Crystal & Case & Theory & Remark & Result \\
\hline
clean (0001) surface of ruthenium & reaction Si(nBu)(OH)3 → Si(nBu)(OH)2* + OH* (Si(nBu)(OH)3 = butyltrihydroxysilane), 1.01 nm² periodic slab model & r²SCAN+rVV10 & this method missed its lab check on barriers & activation barrier from the adsorbed state 0.29 eV; E$_{TS}$ relative to the separated reactants -1.40 eV \\
amorphous Si$_{3}$N$_{4}$ surface with 4.3 NH$_{2}$ nm⁻² and 4.3 NH nm⁻² & reaction N-H* + Si2H6 → N-SiH2(SiH3)* + H2, 1.16 nm² periodic slab model & optB88-vdW//r²SCAN+rVV10 & r2SCAN+rVV10 missed its lab check on barriers; a lower path may exist; its edge-sharing tetrahedra may be unusually reactive; one patch of a glass that a learned potential made; the slab has a lower form & activation barrier from the adsorbed state 1.44 eV; E$_{TS}$ relative to the separated reactants 0.84 eV \\
Si(100)-(2×1), with one Cl on each dimer atom & etch step (*Si)2(*SiCl)GeCl + Cl2(g) → (*Si)2GeCl2 + *SiCl2 (Cl2 breaking the Ge-Si dimer bond; Ge in place of the reacting Si atom), 1.18 nm² cell & RPBE//r²SCAN+rVV10 & r2SCAN+rVV10 missed its lab check on barriers; a lower path may exist; its electronic state is in doubt & activation energy from the adsorbed state 1.90 eV; transition state energy with respect to the separated reactants 2.03 eV; reverse barrier 1.77 eV; overall barrier (largest rise from any state to a later one) 2.03 eV \\
Ge(100) (2×1) surface with two H per dimer, one on each dimer atom & reaction Ge-H* + SiCl4 → Ge-SiCl3* + HCl (ligand exchange on a hydrogen-ended surface), 1.28 nm² simulation cell & RPBE//r²SCAN+rVV10 & not checked against measurements & activation energy from the adsorbed state 1.99 eV; E$_{TS}$ relative to separated reactants 2.38 eV; reverse barrier from the adsorbed products 1.44 eV; energetic span of the reaction path, desorption included (largest rise from any state to a later one) 2.38 eV \\
methylated silica glass (SiCOH) with equal numbers of methyl groups and Si atoms (simulation cell Si$_{22}$C$_{22}$O$_{33}$H$_{66}$) & reaction Si-O + HBr → Si-Br + H-O of one molecule with one Si-O bond, at the bond giving the lowest saddle point located & r²SCAN+rVV10 & barely checked against measurements; the glass is a bond-switching model; probably about 0.2 eV too low, to judge by coupled cluster on molecules & barrier to reaction from the molecule's energetically most favourable state beside the bond 1.26 eV \\
SiO$_{2}$(101) in the α-cristobalite phase functionalized with Si-H groups at 4.9 nm⁻² & reaction Si-H* + Ru(tmm)(CO)3 → Si-Ru(CO)3(tmm·H)* (Ru(tmm)(CO)3 = tricarbonyl(trimethylenemethane)ruthenium), 1.63 nm² periodic slab model & HSE06-D3(BJ)//r²SCAN+rVV10 & r2SCAN+rVV10 missed its lab check on barriers & activation barrier from the adsorbed state 2.57 eV; E$_{TS}$ relative to the separated reactants 2.07 eV \\
bare SrO-terminated tetragonal SrTiO$_{3}$(001) & etch step CF4(g) → CF3 (on 1 O and 1 Sr) + F (on 4 Sr and 1 Ti) (CF4 breaking its C-F bond), in-plane supercell area: 1.21 nm2 & rev-vdW-DF2//r²SCAN+rVV10 & not checked against measurements & activation energy from the adsorbed state 1.44 eV; transition state energy with respect to the separated reactants 1.23 eV; reverse barrier 4.41 eV; overall barrier (largest rise from any state to a later one) 1.44 eV \\
amorphous Al2O3 with 7.2 OH per nm² & reaction C4H12NSi* + H2 → C4H13NSi + H* at a full inhibitor layer of bis(dimethylamino)dimethylsilane (bound by SiMe2(NMe2)2 + H* → SiC4H12N* + C2H7N; 1.8 per nm²), 1.11 nm² cell & HSE06-D3(BJ)//r²SCAN+rVV10 & r2SCAN+rVV10 missed its lab check on layers' densities and losses; one patch of a glass that a learned potential made; the slab has a lower form & activation barrier from the adsorbed state 2.52 eV; E$_{TS}$ relative to the separated reactants 2.42 eV; ΔE, separated reactants → adsorbed products 1.34 eV; reaction energy between isolated reactants and isolated products 2.15 eV; reaction energy including product desorption, relative to the separated reactants, with the surface annealed 1.98 eV; product desorption energy 0.81 eV \\
amorphous Ta$_{2}$O$_{5}$ surface bearing 4.7 OH groups per nm² & reaction O-H* + Mo(C6H6)2 → O-Mo(C6H6)(C6H6·H)*, 1.27 nm² periodic slab model & r²SCAN+rVV10 & this method missed its lab check on barriers; a lower path may exist; one patch of a glass that a learned potential made; the slab has a lower form & activation barrier from the adsorbed state 1.13 eV \\
otherwise H-covered 4H-SiC(000-1) & reaction SiH4(g) → SiH3* + H* (dissociative adsorption) at two neighbouring top atoms (bare C and bare C), 0.98 nm² cell & rev-vdW-DF2//r²SCAN+rVV10 & r2SCAN+rVV10 missed its lab check on barriers; a spin crossing wasn't calculated; its electronic state is in doubt & activation energy from the adsorbed state 0.05 eV; E$_{TS}$ relative to separated reactants -0.21 eV; reverse barrier 4.16 eV; overall energy barrier (largest rise from any state to a later one) 0.05 eV \\
clean InP(001)-2×4 with mixed dimers & reaction SiH4(g) → SiH3* + H* (dissociative adsorption; SiH3 goes to the P atom and H to the In atom) at the two atoms of one dimer (bare In and bare P), 2.77 nm² cell & rev-vdW-DF2//r²SCAN+rVV10 & r2SCAN+rVV10 missed its lab check on barriers & activation energy from the adsorbed state 0.80 eV; E$_{TS}$ relative to separated reactants 0.65 eV; reverse barrier 1.21 eV; overall energy barrier (largest rise from any state to a later one) 0.80 eV \\
TiN(100) (clean surface) & reaction Hacac → acac* + H* (by O-H scission, with the H going to the surface's N; Hacac = acetylacetone (enol)), 1.16 nm² periodic slab model & RPBE//r²SCAN+rVV10 & r2SCAN+rVV10 missed its lab check on barriers; a structure isn't fully relaxed & activation barrier from the adsorbed state 0.76 eV; E$_{TS}$ relative to the separated reactants 0.66 eV \\
amorphous HfO$_{2}$ surface bearing 6.7 OH groups per nm² & reaction C5H13O3Si* + H2O → C5H14O3Si + OH* at a full inhibitor layer of trimethoxy(propyl)silane (bound by Si(nPr)(OMe)3 + H* → SiC5H13O2* + CH4O; 2.5 per nm²), 1.19 nm² periodic slab model & r²SCAN+rVV10 & this method missed its lab check on layers' densities and losses; one patch of a glass that a learned potential made & activation barrier from the adsorbed state 0.88 eV; E$_{TS}$ relative to the separated reactants 0.15 eV; ΔE, separated reactants → adsorbed products -0.09 eV; reaction energy between isolated reactants and isolated products 0.92 eV; product desorption energy 1.01 eV \\
amorphous TiO$_{2}$ surface bearing 4.1 OH groups per nm² & reaction RuCpEt(CO)2 → Ru(C5H5)Et(CO)* + CO (RuCpEt(CO)2 = dicarbonyl(cyclopentadienyl)(ethyl)ruthenium), 1.46 nm² periodic slab model & r²SCAN+rVV10 & this method missed its lab check on barriers; one patch of a glass that a learned potential made & activation barrier from the adsorbed state 2.16 eV; E$_{TS}$ relative to the separated reactants 1.19 eV \\
clean Si(001)-2×1, with one P atom just under the site & reaction Si2H6(g) → Si2H5* + H* (dissociative adsorption) at the two atoms of one dimer (bare Si and bare Si), 2.36 nm² cell & rev-vdW-DF2//r²SCAN+rVV10 & r2SCAN+rVV10 missed its lab check on barriers & activation energy from the adsorbed state 0.48 eV; E$_{TS}$ relative to separated reactants -0.07 eV; reverse barrier 2.15 eV; overall energy barrier (largest rise from any state to a later one) 0.48 eV \\
amorphous Si$_{44}$N$_{62}$H$_{26}$ (a model of SiN:H at 20 at.% H concentration) & reaction Si-H + NH3 → Si-NH2 + H2 of one molecule with one Si-H bond, at the bond giving the lowest saddle point located & r²SCAN+rVV10 & barely checked against measurements; the glass is a bond-switching model; probably about 0.2 eV too low, to judge by coupled cluster on molecules & barrier to reaction from the molecule's energetically most favourable state beside the bond 1.43 eV \\